Calculations on Ti$_6$C$_5$O (C2/m) with PBEsol yield a density of states within about 0.4 eV of the Fermi level of 0.275 states/eV per atom.
With rev-vdW-DF2, we obtain for Zn replacing Ti ($\mathrm{Zn_{Ti}}$) in NiAs-type titanium(II) selenide (1 in 18) a density of states within about 0.4 eV of the Fermi level of 0.772 states/eV per atom.
With BEEF-vdW, we obtain for the neutral Ti self-interstitial ($\mathrm{Ti_{i}}$) in Ir$_2$Ti$_2$La (I4/mmm) (25-atom cell) a density of states within about 0.4 eV of the Fermi level of 0.850 states/eV per atom.
Calculations on Sb replacing Se ($\mathrm{Sb_{Se}}$) (site 4 of 4) in 4H-niobium(IV) selenide (1 in 24) with r2SCAN+D3(BJ) yield a density of states within about 0.4 eV of the Fermi level of 0.740 states/eV per atom.
Calculations on a neutral Al-on-Mg antisite ($\mathrm{Al_{Mg}}$) in Al$_4$MgCa (F$\bar{4}$3m) (48-atom cell) with PBEsol (remark: doubtful) yield a density of states within about 0.4 eV of the Fermi level of 0.557 states/eV per atom.
Calculations on hexagonal zirconium(II) oxide with optB86b-vdW yield a density of states within about 0.4 eV of the Fermi level of 0.096 states/eV per atom.
Calculations on In replacing Al ($\mathrm{In_{Al}}$) in Al$_6$ZnPdSr$_2$ (R$\bar{3}$) (1 in 24) with HSE12s yield a density of states within about 0.4 eV of the Fermi level of 0.243 states/eV per atom.
Calculations on Mn replacing Ni ($\mathrm{Mn_{Ni}}$) (site 2 of 4) in Ni$_7$Sc$_3$P$_4$ (C2/m) (1 in 14) with LDA yield a density of states within about 0.4 eV of the Fermi level of 0.603 states/eV per atom, a spin polarisation near the Fermi level of 1.31 %, a net spin moment of the cell of 3.035 μB and a largest spin moment on one atom of 2.386 μB.
With PBEsol, we obtain for Ni replacing Rh ($\mathrm{Ni_{Rh}}$) in In$_2$RhIr (P4/mmm) (1 in 8) a density of states within about 0.4 eV of the Fermi level of 0.453 states/eV per atom.
Calculations on Os substituting for Ru in TiRuFeAl (F-43m) (1 in 8) with PBEsol yield a density of states within about 0.4 eV of the Fermi level of 0.939 states/eV per atom, a spin polarisation near the Fermi level of -42.18 %, a net spin moment of the cell of 6.255 μB and a largest spin moment on one atom of 0.907 μB.
With PBEsol, we obtain for Si replacing C ($\mathrm{Si_{C}}$) in Zr$_3$C$_2$S (P6$_3$/mmc) (1 in 16) a density of states within about 0.4 eV of the Fermi level of 0.220 states/eV per atom.
Calculations on Cu replacing Ge ($\mathrm{Cu_{Ge}}$) in Al$_4$CoSc$_2$Ge$_2$ (I4/mmm) (1 in 8) with HSE06 yield a density of states within about 0.4 eV of the Fermi level of 0.277 states/eV per atom.
With rev-vdW-DF2, we obtain for Sn$_8$AuAg$_{23}$ (P4/mmm) (remark: doubtful) a density of states within about 0.4 eV of the Fermi level of 0.289 states/eV per atom.
With HSE06, we obtain for Zr replacing Sc ($\mathrm{Zr_{Sc}}$) (site 1 of 2) in Sc$_3$YSb$_4$ (Cmmm) (1 in 12) a density of states within about 0.4 eV of the Fermi level of 0.153 states/eV per atom.
Calculations on As replacing Ge ($\mathrm{As_{Ge}}$) (next to 4 Si) in Sn$_3$Ge$_2$Si$_7$ (Cm) (1 in 6) with r2SCAN yield a density of states within about 0.4 eV of the Fermi level of 0.186 states/eV per atom.
Calculations on PdScMg$_2$ (Cmcm) with TM yield a density of states within about 0.4 eV of the Fermi level of 0.636 states/eV per atom.